| formula | symmetry | case | functional | result |
|---|---|---|---|---|
| Ga2 Ti7 | P-3m1, trigonal | - | r2SCAN | volume dependence of the magnetic moment, ∂ln m/∂ln V 7.16; hydrostatic bulk modulus 110 GPa |
| La6SbAs3P2 | C2/m | - | r2SCAN+rVV10 | formation enthalpy -1.8 eV per atom |
| Ru2 Ta1 Zn1 | P4/mmm, tetragonal | - | r2SCAN | mean imaginary part of the interband dielectric function from 800 to 2500 nm 15 |
| InSnF7 | P21/c | 119Sn Mössbauer spectrum | r2SCAN | isomer shift at Sn nuclei (CaSnO<sub>3</sub> or SnO<sub>2</sub> standard) -0.39 mm/s; Sn quadrupole splitting 0.20 mm/s; electric field gradient V<sub>zz</sub> at Sn -2.32 ×10²¹ V/m²; Sn-site field-gradient asymmetry parameter 0.56 |
| Br6 Li1 Na2 Sn1 | R3, rhombohedral | - | r2SCAN+rVV10 | distance to the convex hull 63 meV/atom; atomisation energy per atom 2.95 eV per atom; theoretical density 3.71 g/cm³; formation energy E<sub>f</sub> calculated with spin–orbit coupling (SOC) -1.321 eV per atom |
| Au1 N1 Sc4 Sn1 | Cmcm, orthorhombic | - | r2SCAN | formation enthalpy -1.1 eV per atom |
| Mo2 N1 O5 Sr2 | Pmmm, orthorhombic | - | r2SCAN+U | Mo–N nearest-neighbor distance 1.97 Å; Mo–O nearest-neighbor distance 1.97 Å; Sr–O nearest-neighbor distance 2.76 Å |
| Ac2O2(O2) | C2/m | - | r2SCAN | 6d-projected electron count per Ac site in the occupied bands 1.1; occupied Ac 6d band center relative to the valence band maximum -2.08 eV; 5f-projected electron count per Ac site in the occupied bands 0.4; occupied Ac 5f band center relative to the valence band maximum -1.53 eV; 2p-projected electron count per O site in the occupied bands 4.5; occupied O 2p band center relative to the valence band maximum -2.00 eV |
| Fe1 O9 P3 | P-1, triclinic | - | r2SCAN+U shifted to the HSE06 gap | index of refraction at 589 nm along a principal axis tilted 30° from a 1.67; n at 589 nm along the indicatrix axis 34° from the crystallographic c axis 1.71; refractive index for 589 nm light polarised at an angle of 48° to the b-axis 1.80 |
| Ac2 Rh1 Si3 | Fmmm, orthorhombic | - | r2SCAN | DOS at E<sub>F</sub> with SOC 0.27 per eV per atom |
| orthorhombic RhF<sub>6</sub> | - | - | r2SCAN+rVV10 | electric field gradient V<sub>zz</sub> at Rh -0.146 ×10²¹ V/m²; Rh-site field-gradient asymmetry parameter 0.95 |
| Al1 Y2 Zn2 | Cmmm, orthorhombic | - | r2SCAN | L* 74; CIELAB red-green coordinate a* 4; CIELAB b* -3; chroma (C*<sub>ab</sub>) 5 |
| Pd2 Ru1 Y3 | P4/mmm, tetragonal | - | r2SCAN | electric field gradient V<sub>zz</sub> at Ru 4.30 ×10²¹ V/m²; Ru-site field-gradient asymmetry parameter 0.00; abs(C<sub>Q</sub>) for Ru 47.8 MHz; highest zero-field quadrupole resonance frequency of the Ru nuclei 14.3 MHz; electric field gradient V<sub>zz</sub> at Pd -1.73 ×10²¹ V/m²; Pd-site field-gradient asymmetry parameter 0.00 |
| Cl6 Cs1 Tl1 Zr1 | P-31c, trigonal | - | r2SCAN+rVV10 | theoretical smallest direct gap 3.84 eV; theoretical band gap including spin-orbit coupling 3.73 eV |
| K3 Li1 O6 Se2 | P-3m1, trigonal | - | r2SCAN+SOC | VB spin splitting 0.00 meV; valence-band spin-splitting strength α<sub>v</sub> 0.00 eV Å; energy separation of the spin-split conduction bands 0.00 meV; linear spin-splitting coefficient of the conduction band 0.00 eV Å |
| Bi1 Ir1 Mg4 | C2/c, monoclinic | - | r2SCAN | resistivity–mean free path product along the worst axis 47.2 ×10⁻¹⁶ Ω m² |
| YbAlO<sub>3</sub> perovskite | - | - | r2SCAN | effective hole mass along the crystallographic c axis 4.8 m0; hole effective mass along a 11 m0; b-axis hole mass m<sub>h</sub>,b 15 m0 |
| Hg1 Li2 O4 Si1 | I-42m, tetragonal | - | r2SCAN shifted to the HSE06 gap | direct optical absorption onset E<sub>onset</sub> at 1 μm⁻¹ 3.80 eV; theoretical optical absorption onset relative to E<sub>g</sub> 1.06 eV; direct optical absorption onset E<sub>onset</sub> at 10 μm⁻¹ 4.33 eV; direct optical absorption coefficient α at λ = 589 nm 0.00 per μm; η<sub>max</sub> of an ideal 0.5 μm thick solar cell (direct transitions only) 0.2 % |
| As1 Pd6 Sr2 | C2/m, monoclinic | - | r2SCAN | Pd–As nearest-neighbor distance 2.49 Å; Sr–Pd nearest-neighbor distance 3.00 Å |
| Sc2PtSi3 | Fmmm | - | r2SCAN | shortest Si–Si bond length 2.28 Å; Pt–Si nearest-neighbor distance 2.31 Å; Sc–Si nearest-neighbor distance 2.94 Å; Sc–Pt nearest-neighbor distance 2.97 Å |
| Au1 Ca1 O6 Pt2 | Cmmm, orthorhombic | - | r2SCAN | reflectance at 450 nm 29 %; reflectance at 550 nm 25 %; reflectance at 633 nm 25 %; reflectance at 650 nm 24 % |
| Cd1 Rb1 Sc1 Se3 | P2<sub>1</sub>/m, monoclinic | - | r2SCAN+rVV10 | distance to the convex hull 41 meV/atom; atomisation energy per atom 3.86 eV per atom; theoretical density 4.67 g/cm³ |
| Ir2 La5 Ru1 | Cm, monoclinic | - | r2SCAN | L* 77; CIELAB red-green coordinate a* 1; CIELAB b* 3; chroma (C*<sub>ab</sub>) 3 |
| Cs2 Mg1 Se2 | Ibam, orthorhombic | - | r2SCAN+rVV10 | E(VB) − E(VB−1) 0.22 eV |